[PBE0-D3(BJ)/SMD//B3LYP-D4 with no outer waters] aqueous conversion of [Mg(HPO4)(H2O)5] (octahedral, singlet, ligand bound by 1 phosphoryl O, protonated at phosphoryl O) to [Mg(HPO4)(H2O)4] (trigonal bipyramidal, singlet, ligand bound by 1 phosphoryl O, protonated at phosphoryl O), balanced by liquid water; ligand, in any protonation state: phosphate (remark: not checked against measurements): ΔG⦵ at 25 °C = 14.9 kJ mol⁻¹
[HSE06] Al₂Ge₂Sr (space group No. 164), r2SCAN structure (remark: its Fermi surface is small, so slight doping could change this greatly; it has a gap, or nearly one, in some functional, so may be no metal; it may really have a gap in this method): areal ballistic conductance for transport normal to the (0001) plane = 0.00656 ×10¹⁵ S/m², areal ballistic conductance for transport normal to the (101̄0) plane = 0.0122 ×10¹⁵ S/m², areal ballistic conductance for transport normal to the (112̄0) plane = 0.0124 ×10¹⁵ S/m², areal ballistic conductance for transport normal to the (101̄1) plane = 0.0115 ×10¹⁵ S/m²
[r2SCAN+rVV10] SiO₂ (amorphous, dried, strained exposed Si, 1.4 free OH/nm²), reaction SnCl4 → SnCl3* + Cl* (opening one of the surface's Si-O bonds), 1.45 nm² cell (remark: not checked against measurements; one patch of a glass that a learned potential made; the slab has a lower form): E(adsorbed products) − E(separated reactants) = -2.51 eV
[ωB97X-D3(BJ)] the product complex of the gas-phase ligand exchange AlCl3 + Al(N(CH3)2)3 → Al(N(CH3)2)Cl2 + Al(N(CH3)2)2Cl, singlet: S_rel (298 K, 1 bar, separated reactants as zero) = -204.7 J/(mol K), Al···N separation in the additional bonding contact between the reactants = 1.92 angstrom, Al-N MBO (additional reactant–reactant bond) = 0.72, Hirshfeld fragment charge (first reactant) = -0.24 e
[r2SCAN] B at the coincidence boundary between Cu (111) and Ru (0001), one solute atom per 0.72 nm², matched at 13:12 surface cells, rotated by 16.1°, Ru strained by -2.7% and -2.7% (remark: not checked against measurements; an idealized interface, with no sites tried inside the Ru): solute binding energy at the most stable site relative to an interstitial site in bulk Cu, negative if bound = -1.69 eV
[PBE0-D3(BJ) on r2SCAN+rVV10 geometries] amorphous CaMgSi2O6, reaction Mg-O + H2O → Mg-OH + H-O of one molecule with one Mg-O bond, at one 1.97 Å bond picked as typical, with the attacked Mg bonded to 6 O, and the leaving O to 1 Si, 1 Mg and 1 Ca at angles of 101° and 129° to the bond (remark: not checked against measurements; a learned potential made the glass; other bonds change too; the search is unsure in glasses with a metal): E(pre-reaction complex) − E(empty glass) − E(free molecule) = -1.03 eV
[B2GP-PLYP-D3(BJ)//ωB97X-D3(BJ)] gas-phase dissociative ionization e⁻ + Zn(SMe) → Zn + SMe⁺ + 2 e⁻ (remark: not checked against measurements): thermodynamic energy threshold E_thr at 0 K = 10.07 eV
[r2SCAN+rVV10//rev-vdW-DF2] an adlayer of atomic I on Si-terminated tetragonal WSi2(112), 1.24 nm² cell (remark: not checked against measurements; the surface itself rearranges): integral formation energy per adsorbate at 5.6 nm⁻², referred to gaseous I2 = -1.52 eV, integral formation energy per adsorbate at 6.4 nm⁻², referred to gaseous I2 = -1.40 eV, integral formation energy per adsorbate at 7.2 nm⁻², referred to gaseous I2 = -1.31 eV, integral formation energy per adsorbate at 8.0 nm⁻², referred to gaseous I2 = -1.19 eV, integral formation energy per adsorbate at 8.8 nm⁻², referred to gaseous I2 = -0.97 eV, integral formation energy per adsorbate at 9.6 nm⁻², referred to gaseous I2 = -0.80 eV